Calculated properties

gaseous SiMe2(OiPr), name: isopropoxodimethylsilicon | binary-encounter-Bethe (BEB) theory on G0W0 levels//ωB97X-D3(BJ) (remark: not checked against measurements) | σ_ion (total, electron impact, 8 eV) 0.0925 Å² | σ_ion (total, electron impact, 10 eV) 0.413 Å² | σ_ion (total, electron impact, 12 eV) 0.951 Å² | σ_ion (total, electron impact, 15 eV) 2.74 Å² | σ_ion (total, electron impact, 20 eV) 7.41 Å² | σ_ion (total, electron impact, 30 eV) 14.1 Å²
gaseous Ru(EtCp)Et, name: ethyl(ethylcyclopentadienyl)ruthenium | binary-encounter-Bethe (BEB) theory on G0W0 levels//ωB97X-D3(BJ) (remark: not checked against measurements) | σ_ion (total, electron impact, 8 eV) 0.584 Å² | σ_ion (total, electron impact, 10 eV) 2.17 Å² | σ_ion (total, electron impact, 12 eV) 4.06 Å² | σ_ion (total, electron impact, 15 eV) 7.86 Å² | σ_ion (total, electron impact, 20 eV) 14.8 Å² | σ_ion (total, electron impact, 30 eV) 24.5 Å²
gaseous CaO, name: calcium monoxide | binary-encounter-Bethe (BEB) theory on Hartree-Fock orbitals with an ωB97M-V threshold (remark: not checked against measurements) | σ_ion (total, electron impact, 8 eV) 0.598 Å²
gaseous Re(OH)2, name: dihydroxorhenium | binary-encounter-Bethe (BEB) theory on G0W0 levels//ωB97X-D3(BJ) (remark: not checked against measurements; a ground state's spin is unsure) | σ_ion (total, electron impact, 8 eV) 0.0825 Å² | σ_ion (total, electron impact, 10 eV) 0.543 Å² | σ_ion (total, electron impact, 12 eV) 1.30 Å² | σ_ion (total, electron impact, 15 eV) 2.70 Å² | σ_ion (total, electron impact, 20 eV) 4.91 Å² | σ_ion (total, electron impact, 30 eV) 7.76 Å²
gaseous Sc(NEtMe)2(OH), name: bis(ethylmethylamido)(hydroxo)scandium | binary-encounter-Bethe (BEB) theory on Hartree-Fock orbitals with an ωB97M-V threshold (remark: not checked against measurements) | σ_ion (total, electron impact, 8 eV) 0.0850 Å² | σ_ion (total, electron impact, 10 eV) 0.697 Å² | σ_ion (total, electron impact, 12 eV) 1.47 Å² | σ_ion (total, electron impact, 15 eV) 3.64 Å² | σ_ion (total, electron impact, 20 eV) 9.09 Å² | σ_ion (total, electron impact, 30 eV) 17.3 Å²
gaseous Ir(iPr-amd)(CO)2, name: dicarbonyl(N,N'-diisopropylacetamidinato)iridium | binary-encounter-Bethe (BEB) theory on G0W0 levels//ωB97X-D3(BJ) (remark: not checked against measurements) | σ_ion (total, electron impact, 8 eV) 0.115 Å² | σ_ion (total, electron impact, 10 eV) 1.14 Å² | σ_ion (total, electron impact, 12 eV) 2.73 Å² | σ_ion (total, electron impact, 15 eV) 6.39 Å² | σ_ion (total, electron impact, 20 eV) 14.9 Å² | σ_ion (total, electron impact, 30 eV) 27.4 Å²
gaseous WCl(NH2), name: amidochlorotungsten | binary-encounter-Bethe (BEB) theory on G0W0 levels//ωB97X-D3(BJ) (remark: not checked against measurements; a ground state's spin is unsure) | σ_ion (total, electron impact, 8 eV) 0.0261 Å² | σ_ion (total, electron impact, 10 eV) 0.602 Å² | σ_ion (total, electron impact, 12 eV) 1.55 Å² | σ_ion (total, electron impact, 15 eV) 3.64 Å² | σ_ion (total, electron impact, 20 eV) 6.64 Å² | σ_ion (total, electron impact, 30 eV) 10.2 Å²
gaseous Cu(nacnac)(CNMe), name: (N,N'-dimethyl-2,4-pentanediiminato)(methyl isocyanide)copper | binary-encounter-Bethe (BEB) theory on Hartree-Fock orbitals with an ωB97M-V threshold (remark: not checked against measurements) | σ_ion (total, electron impact, 8 eV) 0.694 Å² | σ_ion (total, electron impact, 10 eV) 1.49 Å² | σ_ion (total, electron impact, 12 eV) 2.47 Å² | σ_ion (total, electron impact, 15 eV) 4.58 Å² | σ_ion (total, electron impact, 20 eV) 10.1 Å² | σ_ion (total, electron impact, 30 eV) 19.0 Å²
gaseous Ni(vtms)(CO)3, name: tricarbonyl(vinyltrimethylsilane)nickel | binary-encounter-Bethe (BEB) theory on G0W0 levels//ωB97X-D3(BJ) (remark: not checked against measurements) | σ_ion (total, electron impact, 8 eV) 0.0142 Å² | σ_ion (total, electron impact, 10 eV) 0.494 Å² | σ_ion (total, electron impact, 12 eV) 1.42 Å² | σ_ion (total, electron impact, 15 eV) 3.66 Å² | σ_ion (total, electron impact, 20 eV) 9.81 Å² | σ_ion (total, electron impact, 30 eV) 19.5 Å²
gaseous GaMe(vinyl), name: methyl(vinyl)gallium | binary-encounter-Bethe (BEB) theory on G0W0 levels//ωB97X-D3(BJ) (remark: not checked against measurements) | σ_ion (total, electron impact, 8 eV) 0.119 Å² | σ_ion (total, electron impact, 10 eV) 0.455 Å² | σ_ion (total, electron impact, 12 eV) 1.19 Å² | σ_ion (total, electron impact, 15 eV) 2.56 Å² | σ_ion (total, electron impact, 20 eV) 5.26 Å² | σ_ion (total, electron impact, 30 eV) 8.89 Å²
gaseous Mg(OEt), name: ethoxomagnesium | binary-encounter-Bethe (BEB) theory on G0W0 levels//ωB97X-D3(BJ) (remark: not checked against measurements) | σ_ion (total, electron impact, 8 eV) 0.101 Å² | σ_ion (total, electron impact, 10 eV) 0.744 Å² | σ_ion (total, electron impact, 12 eV) 1.62 Å² | σ_ion (total, electron impact, 15 eV) 3.06 Å² | σ_ion (total, electron impact, 20 eV) 5.58 Å² | σ_ion (total, electron impact, 30 eV) 8.81 Å²
gaseous ZrCl2(NMe2), name: dichloro(dimethylamido)zirconium | binary-encounter-Bethe (BEB) theory on G0W0 levels//ωB97X-D3(BJ) (remark: not checked against measurements) | σ_ion (total, electron impact, 8 eV) 0.154 Å² | σ_ion (total, electron impact, 10 eV) 0.551 Å² | σ_ion (total, electron impact, 12 eV) 1.24 Å² | σ_ion (total, electron impact, 15 eV) 3.89 Å² | σ_ion (total, electron impact, 20 eV) 8.54 Å² | σ_ion (total, electron impact, 30 eV) 14.7 Å²
gaseous TiI, name: titanium monoiodide | binary-encounter-Bethe (BEB) theory on G0W0 levels//ωB97X-D3(BJ) (remark: not checked against measurements) | σ_ion (total, electron impact, 8 eV) 0.175 Å² | σ_ion (total, electron impact, 10 eV) 1.04 Å² | σ_ion (total, electron impact, 12 eV) 2.71 Å² | σ_ion (total, electron impact, 15 eV) 4.84 Å² | σ_ion (total, electron impact, 20 eV) 7.25 Å² | σ_ion (total, electron impact, 30 eV) 9.82 Å²
gaseous BMe(OtBu), name: (tert-butoxo)(methyl)boron | binary-encounter-Bethe (BEB) theory on G0W0 levels//ωB97X-D3(BJ) (remark: not checked against measurements) | σ_ion (total, electron impact, 8 eV) 0.112 Å² | σ_ion (total, electron impact, 10 eV) 0.404 Å² | σ_ion (total, electron impact, 12 eV) 0.719 Å² | σ_ion (total, electron impact, 15 eV) 2.19 Å² | σ_ion (total, electron impact, 20 eV) 6.28 Å² | σ_ion (total, electron impact, 30 eV) 12.3 Å²
gaseous Co(CO)(NO)(thf), name: carbonyl(nitrosyl)(tetrahydrofuran)cobalt | binary-encounter-Bethe (BEB) theory on Hartree-Fock orbitals with an ωB97M-V threshold (remark: not checked against measurements; its ionization threshold is unsure; Hartree-Fock's electronic state differs from DFT's, so it's rougher; spin-contaminated) | σ_ion (total, electron impact, 8 eV) 0.194 Å² | σ_ion (total, electron impact, 10 eV) 0.529 Å² | σ_ion (total, electron impact, 12 eV) 0.986 Å² | σ_ion (total, electron impact, 15 eV) 1.93 Å² | σ_ion (total, electron impact, 20 eV) 4.90 Å² | σ_ion (total, electron impact, 30 eV) 10.6 Å²
gaseous RuH(PF3), name: hydrido(trifluorophosphine)ruthenium | binary-encounter-Bethe (BEB) theory on G0W0 levels//ωB97X-D3(BJ) (remark: not checked against measurements) | σ_ion (total, electron impact, 8 eV) 0.00340 Å² | σ_ion (total, electron impact, 10 eV) 0.565 Å² | σ_ion (total, electron impact, 12 eV) 1.46 Å² | σ_ion (total, electron impact, 15 eV) 2.94 Å² | σ_ion (total, electron impact, 20 eV) 5.46 Å² | σ_ion (total, electron impact, 30 eV) 9.30 Å²
gaseous CoCp2, name: bis(cyclopentadienyl)cobalt | binary-encounter-Bethe (BEB) theory on G0W0 levels//ωB97X-D3(BJ) (remark: not checked against measurements; a ground state's spin is unsure) | σ_ion (total, electron impact, 8 eV) 0.278 Å² | σ_ion (total, electron impact, 10 eV) 1.27 Å² | σ_ion (total, electron impact, 12 eV) 2.80 Å² | σ_ion (total, electron impact, 15 eV) 5.88 Å² | σ_ion (total, electron impact, 20 eV) 11.7 Å² | σ_ion (total, electron impact, 30 eV) 20.2 Å²
gaseous Zr(NMe2)3(OSiH3), name: tris(dimethylamido)(siloxo)zirconium | binary-encounter-Bethe (BEB) theory on Hartree-Fock orbitals with an ωB97M-V threshold (remark: not checked against measurements) | σ_ion (total, electron impact, 8 eV) 0.0156 Å² | σ_ion (total, electron impact, 10 eV) 0.922 Å² | σ_ion (total, electron impact, 12 eV) 2.00 Å² | σ_ion (total, electron impact, 15 eV) 4.69 Å² | σ_ion (total, electron impact, 20 eV) 11.5 Å² | σ_ion (total, electron impact, 30 eV) 21.8 Å²
gaseous Fe(chd)(CO)2, name: dicarbonyl(1,3-cyclohexadiene)iron | binary-encounter-Bethe (BEB) theory on G0W0 levels//ωB97X-D3(BJ) (remark: not checked against measurements; a ground state's spin is unsure) | σ_ion (total, electron impact, 8 eV) 0.0252 Å² | σ_ion (total, electron impact, 10 eV) 0.761 Å² | σ_ion (total, electron impact, 12 eV) 1.67 Å² | σ_ion (total, electron impact, 15 eV) 3.84 Å² | σ_ion (total, electron impact, 20 eV) 8.80 Å² | σ_ion (total, electron impact, 30 eV) 16.6 Å²
gaseous SiH, name: silylidyne radical | binary-encounter-Bethe (BEB) theory on G0W0 levels//ωB97X-D3(BJ) (remark: not checked against measurements) | σ_ion (total, electron impact, 8 eV) 0.00403 Å² | σ_ion (total, electron impact, 10 eV) 0.406 Å² | σ_ion (total, electron impact, 12 eV) 1.05 Å² | σ_ion (total, electron impact, 15 eV) 1.97 Å² | σ_ion (total, electron impact, 20 eV) 3.19 Å² | σ_ion (total, electron impact, 30 eV) 4.45 Å²
gaseous Rh(acac)(CO), name: (acetylacetonato)(carbonyl)rhodium | binary-encounter-Bethe (BEB) theory on Hartree-Fock orbitals with an ωB97M-V threshold (remark: not checked against measurements) | σ_ion (total, electron impact, 8 eV) 0.0442 Å² | σ_ion (total, electron impact, 10 eV) 0.482 Å²
gaseous AlMe2(PH3), name: dimethyl(phosphine)aluminium | binary-encounter-Bethe (BEB) theory on G0W0 levels//ωB97X-D3(BJ) (remark: not checked against measurements) | σ_ion (total, electron impact, 8 eV) 0.626 Å² | σ_ion (total, electron impact, 10 eV) 1.28 Å² | σ_ion (total, electron impact, 12 eV) 2.25 Å² | σ_ion (total, electron impact, 15 eV) 4.24 Å² | σ_ion (total, electron impact, 20 eV) 8.15 Å² | σ_ion (total, electron impact, 30 eV) 13.0 Å²
gaseous Zr(MeCp)2Me(OMe), name: methoxo(methyl)bis(methylcyclopentadienyl)zirconium | binary-encounter-Bethe (BEB) theory on G0W0 levels//ωB97X-D3(BJ) (remark: not checked against measurements) | σ_ion (total, electron impact, 8 eV) 0.00970 Å² | σ_ion (total, electron impact, 10 eV) 1.37 Å² | σ_ion (total, electron impact, 12 eV) 3.57 Å² | σ_ion (total, electron impact, 15 eV) 8.41 Å² | σ_ion (total, electron impact, 20 eV) 18.0 Å² | σ_ion (total, electron impact, 30 eV) 31.5 Å²
gaseous Co(CO)2(NO)(OH2), name: aquadicarbonyl(nitrosyl)cobalt | binary-encounter-Bethe (BEB) theory on Hartree-Fock orbitals with an ωB97M-V threshold (remark: not checked against measurements; its ionization threshold is unsure; Hartree-Fock's electronic state differs from DFT's, so it's rougher; spin-contaminated) | σ_ion (total, electron impact, 8 eV) 0.0561 Å² | σ_ion (total, electron impact, 10 eV) 0.380 Å² | σ_ion (total, electron impact, 12 eV) 0.806 Å² | σ_ion (total, electron impact, 15 eV) 1.44 Å² | σ_ion (total, electron impact, 20 eV) 3.00 Å²
gaseous TaBr2, name: tantalum dibromide | binary-encounter-Bethe (BEB) theory on Hartree-Fock orbitals with an ωB97M-V threshold (remark: not checked against measurements; a ground state's spin is unsure) | σ_ion (total, electron impact, 8 eV) 0.0163 Å² | σ_ion (total, electron impact, 10 eV) 0.459 Å² | σ_ion (total, electron impact, 12 eV) 1.11 Å² | σ_ion (total, electron impact, 15 eV) 3.58 Å²
gaseous TeMe(NHtBu), name: (tert-butylamido)(methyl)tellurium | binary-encounter-Bethe (BEB) theory on Hartree-Fock orbitals with an ωB97M-V threshold (remark: not checked against measurements) | σ_ion (total, electron impact, 8 eV) 0.107 Å² | σ_ion (total, electron impact, 10 eV) 0.945 Å² | σ_ion (total, electron impact, 12 eV) 1.92 Å² | σ_ion (total, electron impact, 15 eV) 3.94 Å² | σ_ion (total, electron impact, 20 eV) 8.49 Å² | σ_ion (total, electron impact, 30 eV) 15.0 Å²
gaseous Cu(acac)(PMe3), name: (acetylacetonato)(trimethylphosphine)copper | binary-encounter-Bethe (BEB) theory on Hartree-Fock orbitals with an ωB97M-V threshold (remark: not checked against measurements; its ionization threshold is unsure) | σ_ion (total, electron impact, 8 eV) 0.0731 Å² | σ_ion (total, electron impact, 10 eV) 0.666 Å² | σ_ion (total, electron impact, 12 eV) 1.38 Å² | σ_ion (total, electron impact, 15 eV) 3.10 Å² | σ_ion (total, electron impact, 20 eV) 8.40 Å² | σ_ion (total, electron impact, 30 eV) 17.2 Å²
gaseous WCpH2, name: (cyclopentadienyl)dihydridotungsten | binary-encounter-Bethe (BEB) theory on G0W0 levels//ωB97X-D3(BJ) (remark: not checked against measurements; a ground state's spin is unsure) | σ_ion (total, electron impact, 8 eV) 0.0843 Å² | σ_ion (total, electron impact, 10 eV) 0.784 Å² | σ_ion (total, electron impact, 12 eV) 2.28 Å² | σ_ion (total, electron impact, 15 eV) 4.74 Å² | σ_ion (total, electron impact, 20 eV) 8.91 Å² | σ_ion (total, electron impact, 30 eV) 14.4 Å²
gaseous Cu(N2), name: (dinitrogen)copper | binary-encounter-Bethe (BEB) theory on G0W0 levels//ωB97X-D3(BJ) (remark: not checked against measurements) | σ_ion (total, electron impact, 8 eV) 0.129 Å² | σ_ion (total, electron impact, 10 eV) 0.616 Å² | σ_ion (total, electron impact, 12 eV) 1.28 Å² | σ_ion (total, electron impact, 15 eV) 2.09 Å² | σ_ion (total, electron impact, 20 eV) 3.39 Å² | σ_ion (total, electron impact, 30 eV) 5.34 Å²
gaseous InMe(OiPr), name: isopropoxo(methyl)indium | binary-encounter-Bethe (BEB) theory on G0W0 levels//ωB97X-D3(BJ) (remark: not checked against measurements) | σ_ion (total, electron impact, 8 eV) 0.0712 Å² | σ_ion (total, electron impact, 10 eV) 0.453 Å² | σ_ion (total, electron impact, 12 eV) 1.22 Å² | σ_ion (total, electron impact, 15 eV) 3.10 Å² | σ_ion (total, electron impact, 20 eV) 7.16 Å² | σ_ion (total, electron impact, 30 eV) 12.9 Å²
gaseous TeMe(NHMe), name: methyl(methylamido)tellurium | binary-encounter-Bethe (BEB) theory on G0W0 levels//ωB97X-D3(BJ) (remark: not checked against measurements) | σ_ion (total, electron impact, 8 eV) 0.0410 Å² | σ_ion (total, electron impact, 10 eV) 0.887 Å² | σ_ion (total, electron impact, 12 eV) 1.98 Å² | σ_ion (total, electron impact, 15 eV) 3.76 Å² | σ_ion (total, electron impact, 20 eV) 7.08 Å² | σ_ion (total, electron impact, 30 eV) 11.4 Å²
gaseous BCl2(NH3), name: amminedichloroboron | binary-encounter-Bethe (BEB) theory on G0W0 levels//ωB97X-D3(BJ) (remark: not checked against measurements) | σ_ion (total, electron impact, 8 eV) 0.188 Å² | σ_ion (total, electron impact, 10 eV) 0.534 Å² | σ_ion (total, electron impact, 12 eV) 1.10 Å² | σ_ion (total, electron impact, 15 eV) 2.89 Å² | σ_ion (total, electron impact, 20 eV) 5.70 Å² | σ_ion (total, electron impact, 30 eV) 9.58 Å²